Simulation summary

When the (001) surface of Hf3CoGe2 [Pnma] (15.4 Å film) is calculated with HSE, the work function is 4.3 eV.

When a (0001) film of Mg2CuAl (about 13 Å thick (on the ordered crystal's own axes), with Ca for the outermost Mg) is calculated with HSE, the work function is 2.7 eV.

We ran GGA-PBEsol on a (100)-oriented Fe7Ir surface [I4/mmm] (thickness t = 4.0 Å) and found that its work function is 4.9 eV.

We ran r²SCAN+SOC on a (001)-oriented V4Pd5 surface [I4/mmm] (thickness t = 3.7 Å) and found that its work function is 4.4 eV.

We ran MS1 on a (100)-oriented BaMg2AuZn surface [I4mm] (thickness t = 9.0 Å) and found that its work function is 3.1 eV.

We ran r²SCAN on a (001)-oriented MnP-type NiGe surface (thickness t = 11.5 Å) and found that its work function is 4.5 eV.

When a 2D slab of ZrSeTe [Cm] (number of layers: 2) is calculated with rVV10, the work function is 5.1 eV.

We ran r²SCAN on a (110)-oriented Sr4ZnIn surface [P4/mmm] (thickness t = 5.6 Å) and found that its work function is 2.6 eV.

We ran r²SCAN on a (110) film of CoPt5 (about 8 Å thick ({100} on the underlying cubic axes), with Ir for the outermost Co) (remark: doubtful) and found that its work function is 5.6 eV.

When a (101)-oriented Y2Rh2Au surface [P4/mbm] (thickness t = 10.1 Å) is calculated with HSE, the work function is 3.2 eV.

We ran HSE on a (10-10)-oriented Ca2MgAg3 surface [P-3m1] (thickness t = 4.3 Å) (remark: doubtful) and found that its work function is 3.0 eV.

When a (11-20)-oriented ScPd2Ga surface [P63/mmc] (thickness t = 10.6 Å) is calculated with r²SCAN+D3(BJ), the work function is 4.2 eV.

We ran r²SCAN on a (010)-oriented Ni3Cu surface [C2/m] (thickness t = 6.2 Å) and found that its work function is 4.5 eV.

We ran GGA-PBEsol on a (100)-oriented Ti3Ag surface [P4/nmm] (thickness t = 5.7 Å) (remark: doubtful: the cells may differ in a second way, such as a distortion that only some of them made, so their differences needn't come from the stated change) and found that its work function is 3.7 eV.

When a (10-10)-oriented Co3AuSn2 surface [P-3m1] (thickness t = 14.9 Å) is calculated with GGA-PBEsol, the work function is 4.6 eV.

We ran r²SCAN on the (001) surface of Sr3ZnIn [Cmcm] (8.5 Å film) and found that its work function is 2.9 eV.

We ran GGA-PBEsol on the (010) surface of Sr2Pt2InSn3 [Cm] (11.1 Å film) and found that its work function is 3.8 eV.

We ran HSE on a thin (0001)-oriented layer of Au3Sb2 (roughly 8 Å in thickness, outermost Au sites occupied by Ni) and found that its work function is 4.4 eV.

We ran rev-vdW-DF2 on a (110)-oriented ZrPdAg surface [I4mm] (thickness t = 7.4 Å) and found that its work function is 4.4 eV.

When a thin (001)-oriented layer of La2Ni3Si2 (slab thickness of about 12 Å, surface indexed in the ordered cell) is calculated with r²SCAN, the work function is 3.7 eV.

When a (110)-oriented Sc6N5 surface [C2/m] (thickness t = 4.5 Å) is calculated with GGA-PBEsol, the work function is 2.9 eV.

When the (001) surface of Pt2Pd5 [C2/m] (6.1 Å film) is calculated with BEEF-vdW, the work function is 5.0 eV.

When a (110)-oriented MgSc4Al5 surface [P4/mmm] (thickness t = 8.9 Å) is calculated with r²SCAN, the work function is 3.7 eV.

We ran optB88-vdW on a (100)-oriented Sc5Sb4S surface [I4/mmm] (thickness t = 8.1 Å) and found that its work function is 4.1 eV.

We ran HISS on substitutional sulfur on the tellurium site (next to 1 Ge and 2 Sb) in a sheet of GeSbTe3 (8.33% S-doped) (remark: doubtful) and found that its work function is 5.4 eV.

We ran HSE on a (010)-oriented Co5NiGa6 surface [Cmmm] (thickness t = 12.0 Å) (remark: doubtful) and found that its work function is 4.5 eV.

We ran GGA-PBEsol on a (100)-oriented CrIr2Rh surface [I-4m2] (thickness t = 3.8 Å) (remark: doubtful: this method may have relaxed the cell to another structure than the given one) and found that its work function is 5.1 eV.

We ran r²SCAN on the (110) surface of ZrIrCoZn [F-43m] (6.5 Å film) and found that its work function is 4.3 eV.

We ran HSE12s+SOC on a (100)-oriented WMoCr surface [P4/nmm] (thickness t = 4.6 Å) and found that its work function is 3.9 eV.

We ran r²SCAN+SOC on the (10-10) surface of Nb2ZnAl3 [P63/mmc] (13.3 Å film) and found that its work function is 4.2 eV.

When a 2D slab of NbMo3S4Se4 [Cm] (number of layers: 2) is calculated with HSE06+D3(BJ), the work function is 5.9 eV.

When a (100)-oriented LaNiRuGe2 surface [I-4m2] (thickness t = 8.1 Å) is calculated with r²SCAN (remark: doubtful: the cells may differ in a second way, such as a distortion that only some of them made, so their differences needn't come from the stated change), the work function is 4.0 eV.